{"formula": "amorphous indium gallium zinc oxide with an atomic ratio of In:Ga:Zn = 10:1:1", "case": "O atom (neighbours In at 2.07 Å (which has 5 O), In at 2.18 Å (6 O), In at 2.18 Å (6 O); 1.93 Å from the defect) at an O vacancy (charge +2; the missing O was bonded to 4 In; nearest metals In at 2.1 Å, In at 2.2 Å, In at 2.5 Å, In at 2.7 Å and In at 3.0 Å), broadening = 1 eV, energy calibrated to expt. ZnO peak", "xc": "r²SCAN with a full core hole", "remark": "such values missed their lab check; a learned potential made the glass; includes a lasting rearrangement of the glass", "onset energy of the oxygen K-edge NEXAFS spectrum at the 0.25 Mb level [eV]": 531.13, "intensity-weighted mean energy of the O K-edge absorption (528–548 eV) [eV]": 538.39, "location of the 1st of 3 maxima in the O K-edge absorption cross-section [eV]": 532.8, "O K-edge NEXAFS peak energy (2nd peak out of 3) [eV]": 539.9, "O K-edge absorption peak energy (3rd of 3 peaks) [eV]": 544.8}
{"formula": "amorphous ternary oxide containing gallium and zinc in a mole ratio of 5 to 1", "case": "O atom (neighbours Ga at 1.87 Å (which has 4 O), Ga at 1.89 Å (4 O), Ga at 1.91 Å (4 O)), pristine, quenched model 6, 1 eV broadening, energies calibrated against the measured ZnO peak", "xc": "r²SCAN with a full core hole", "remark": "such values missed their lab check; a learned potential made the glass", "onset energy of the oxygen K-edge NEXAFS spectrum at the 0.25 Mb level [eV]": 533.28, "intensity-weighted mean energy of the O K-edge absorption (528–548 eV) [eV]": 538.69, "location of the 1st of 2 maxima in the O K-edge absorption cross-section [eV]": 535.1, "O K-edge NEXAFS peak energy (2nd peak out of 2) [eV]": 541.8}
{"formula": "amorphous In-Zn oxide (In:Zn = 2:1)", "case": "O atom (neighbours In at 2.01 Å (which has 4 O), In at 2.07 Å (6 O), In at 2.14 Å (5 O)), defect-free, quenched sample 2, 1 eV broadening, energy scale calibrated to ZnO's measured peak", "xc": "r²SCAN with half a core hole", "remark": "such values missed their lab check; a learned potential made the glass", "onset energy of the oxygen K-edge NEXAFS spectrum at the 0.25 Mb level [eV]": 531.01, "intensity-weighted mean energy of the O K-edge absorption (528–548 eV) [eV]": 538.67, "location of the 1st of 4 maxima in the O K-edge absorption cross-section [eV]": 533.2, "O K-edge NEXAFS peak energy (2nd peak out of 4) [eV]": 535.3, "O K-edge absorption peak energy (3rd of 4 peaks) [eV]": 539.2, "energy position of peak 4 of 4 in the O K-edge X-ray absorption near-edge structure [eV]": 545.4}
{"formula": "amorphous ternary oxide containing gallium and zinc in a mole ratio of 1 to 5", "case": "O atom (of a hydroxyl; neighbours Zn at 2.01 Å (which has 4 O), Zn at 2.01 Å (4 O), Zn at 2.04 Å (4 O); H at 0.977 Å; 0.98 Å from the defect) at interstitial H (charge +1; as a hydroxyl; nearest metals Zn at 2.4 Å, Zn at 2.5 Å, Zn at 2.6 Å, Zn at 2.6 Å and Ga at 2.8 Å), broadening = 1 eV, energy calibrated to expt. ZnO peak", "xc": "LAK with a full core hole on r²SCAN geometries", "remark": "such values missed their lab check; a learned potential made the glass", "onset energy of the oxygen K-edge NEXAFS spectrum at the 0.25 Mb level [eV]": 533.89, "intensity-weighted mean energy of the O K-edge absorption (528–548 eV) [eV]": 539.42, "location of the 1st of 2 maxima in the O K-edge absorption cross-section [eV]": 536.4, "O K-edge NEXAFS peak energy (2nd peak out of 2) [eV]": 538.7}
{"formula": "amorphous ternary oxide containing gallium and zinc in a mole ratio of 1 to 1", "case": "O atom (of those within 4 Å) whose 1s level changes most at an O vacancy (charge 0)", "xc": "LAK with a full core hole on r²SCAN geometries", "remark": "such values missed their lab check; a learned potential made the glass; some sites include a lasting rearrangement of the glass", "mean O K-edge absorption onset over the 4 sites bonded to 3 Ga (cross-section threshold 0.25 Mb, 1 eV broadening, calibrated to the measured ZnO peak) [eV]": 532.67, "average O K-edge NEXAFS onset energy (6 sites each bonded to 1 Ga and 2 Zn, 0.25 Mb cross-section criterion, 1 eV broadening, aligned using the experimental ZnO peak) [eV]": 531.78, "average O K-edge NEXAFS onset energy (5 sites each bonded to 1 Ga and 3 Zn, 0.25 Mb cross-section criterion, 1 eV broadening, aligned using the experimental ZnO peak) [eV]": 532.10, "E_centroid (O K-edge XAS, 528–548 eV, 1 eV broadening, calibrated to expt. ZnO peak, avg. of 32 sites) [eV]": 538.67, "lowest of 32 site-resolved oxygen K-edge absorption centroids (taken from 528 to 548 eV, spectra broadened by 1 eV and calibrated to the experimental ZnO peak) [eV]": 538.31, "highest of 32 site-resolved oxygen K-edge absorption centroids (taken from 528 to 548 eV, spectra broadened by 1 eV and calibrated to the experimental ZnO peak) [eV]": 539.04}
{"formula": "amorphous InGaZnO4 (cooled at 3 K/ps)", "case": "O atom (of those within 4 Å) whose 1s level changes most at an O vacancy (charge +2)", "xc": "r²SCAN with half a core hole", "remark": "such values missed their lab check; a learned potential made the glass; some sites aren't minima in HSE06; some sites include a lasting rearrangement of the glass", "mean O K-edge absorption onset over the 3 sites bonded to 3 In (cross-section threshold 0.25 Mb, 1 eV broadening, calibrated to the measured ZnO peak) [eV]": 530.62, "O K-edge onset for O bonded to 1 In + 2 Ga + 1 Zn (σ = 0.25 Mb, 1 eV broadening, calibrated to expt. ZnO peak, avg. of 3 sites) [eV]": 532.26, "O K-edge onset for O bonded to 1 In + 1 Ga + 1 Zn (σ = 0.25 Mb, 1 eV broadening, calibrated to expt. ZnO peak, avg. of 4 sites) [eV]": 531.79, "O K-edge onset for O bonded to 1 In + 1 Ga + 2 Zn (σ = 0.25 Mb, 1 eV broadening, calibrated to expt. ZnO peak, avg. of 4 sites) [eV]": 531.91, "E_centroid (O K-edge XAS, 528–548 eV, 1 eV broadening, calibrated to expt. ZnO peak, avg. of 38 sites) [eV]": 538.72, "lowest of 38 site-resolved oxygen K-edge absorption centroids (taken from 528 to 548 eV, spectra broadened by 1 eV and calibrated to the experimental ZnO peak) [eV]": 537.91}
{"formula": "amorphous indium gallium zinc oxide with an atomic ratio of In:Ga:Zn = 1:4:1", "case": "O atom (neighbours Ga at 1.84 Å (which has 4 O), Ga at 1.86 Å (4 O), Ga at 2.05 Å (5 O), In at 2.50 Å (7 O)), pristine, quenched model 5, 1 eV broadening, energies calibrated against the measured ZnO peak", "xc": "r²SCAN with a full core hole", "remark": "such values missed their lab check; a learned potential made the glass", "onset energy of the oxygen K-edge NEXAFS spectrum at the 0.25 Mb level [eV]": 533.15, "intensity-weighted mean energy of the O K-edge absorption (528–548 eV) [eV]": 538.86, "location of the 1st of 2 maxima in the O K-edge absorption cross-section [eV]": 535.1, "O K-edge NEXAFS peak energy (2nd peak out of 2) [eV]": 540.1}
{"formula": "amorphous indium gallium zinc oxide with an atomic ratio of In:Ga:Zn = 2:3:1", "case": "O atom (neighbours Ga at 1.82 Å (which has 4 O), Ga at 1.91 Å (5 O), In at 2.17 Å (6 O)), pristine, quenched model 6, 1 eV broadening, energies calibrated against the measured ZnO peak", "xc": "r²SCAN with a full core hole", "remark": "such values missed their lab check; a learned potential made the glass", "onset energy of the oxygen K-edge NEXAFS spectrum at the 0.25 Mb level [eV]": 532.56, "intensity-weighted mean energy of the O K-edge absorption (528–548 eV) [eV]": 538.92, "location of the 1st of 2 maxima in the O K-edge absorption cross-section [eV]": 533.9, "O K-edge NEXAFS peak energy (2nd peak out of 2) [eV]": 539.2}
{"formula": "amorphous indium gallium zinc oxide with an atomic ratio of In:Ga:Zn = 3:2:1", "case": "O atom (of a hydroxyl; neighbours Ga at 1.86 Å (which has 4 O), In at 2.19 Å (6 O); H at 0.995 Å; 1.0 Å from the defect) at interstitial H (charge +1; as a hydroxyl; nearest metals Ga at 2.5 Å, In at 2.7 Å, Zn at 2.8 Å, Ga at 3.1 Å and In at 3.1 Å), broadening = 1 eV, energy calibrated to expt. ZnO peak", "xc": "r²SCAN with a full core hole", "remark": "such values missed their lab check; a learned potential made the glass; includes a lasting rearrangement of the glass", "onset energy of the oxygen K-edge NEXAFS spectrum at the 0.25 Mb level [eV]": 533.68, "intensity-weighted mean energy of the O K-edge absorption (528–548 eV) [eV]": 539.41, "location of the 1st of 3 maxima in the O K-edge absorption cross-section [eV]": 535.7, "O K-edge NEXAFS peak energy (2nd peak out of 3) [eV]": 537.6, "O K-edge absorption peak energy (3rd of 3 peaks) [eV]": 541.0}
{"formula": "amorphous Ga-Zn oxide (Ga:Zn = 2:1)", "case": "O atom (neighbours Ga at 1.87 Å (which has 4 O), Ga at 1.94 Å (4 O), Zn at 2.06 Å (3 O), Zn at 2.07 Å (5 O); 3.0 Å from the defect) at an O vacancy (charge 0; the missing O was bonded to 2 Ga and 1 Zn; nearest metals Zn at 1.3 Å, Ga at 1.6 Å, Ga at 2.8 Å, Ga at 3.2 Å and Ga at 3.5 Å), 1 eV broadening, energy scale calibrated to ZnO's measured peak", "xc": "r²SCAN with half a core hole", "remark": "such values missed their lab check; a learned potential made the glass; includes a lasting rearrangement of the glass", "onset energy of the oxygen K-edge NEXAFS spectrum at the 0.25 Mb level [eV]": 532.77, "intensity-weighted mean energy of the O K-edge absorption (528–548 eV) [eV]": 539.29, "location of the 1st of 3 maxima in the O K-edge absorption cross-section [eV]": 535.4, "O K-edge NEXAFS peak energy (2nd peak out of 3) [eV]": 537.8, "O K-edge absorption peak energy (3rd of 3 peaks) [eV]": 540.9}
{"formula": "amorphous ternary oxide containing indium and gallium in a mole ratio of 1 to 1", "case": "O atom (of a hydroxyl; neighbours Ga at 1.98 Å (which has 5 O), In at 2.03 Å (4 O); H at 0.990 Å; 0.99 Å from the defect) at interstitial H (charge +1; as a hydroxyl; nearest metals In at 2.4 Å, Ga at 2.4 Å, Ga at 2.5 Å, In at 2.6 Å and In at 3.8 Å), broadening = 1 eV, energy calibrated to expt. ZnO peak", "xc": "r²SCAN with a full core hole", "remark": "such values missed their lab check; a learned potential made the glass", "onset energy of the oxygen K-edge NEXAFS spectrum at the 0.25 Mb level [eV]": 532.42, "intensity-weighted mean energy of the O K-edge absorption (528–548 eV) [eV]": 539.77, "location of the 1st of 3 maxima in the O K-edge absorption cross-section [eV]": 538.5, "O K-edge NEXAFS peak energy (2nd peak out of 3) [eV]": 542.1, "O K-edge absorption peak energy (3rd of 3 peaks) [eV]": 544.6}
{"formula": "amorphous ternary oxide containing indium and gallium in a mole ratio of 1 to 5", "case": "O atom (neighbours Ga at 1.82 Å (which has 4 O), Ga at 1.90 Å (5 O), Ga at 1.92 Å (5 O)), pristine, quenched model 8, 1 eV broadening, energies calibrated against the measured ZnO peak", "xc": "r²SCAN with a full core hole", "remark": "such values missed their lab check; a learned potential made the glass", "onset energy of the oxygen K-edge NEXAFS spectrum at the 0.25 Mb level [eV]": 532.82, "intensity-weighted mean energy of the O K-edge absorption (528–548 eV) [eV]": 539.14, "location of the 1st of 2 maxima in the O K-edge absorption cross-section [eV]": 534.8, "O K-edge NEXAFS peak energy (2nd peak out of 2) [eV]": 538.2}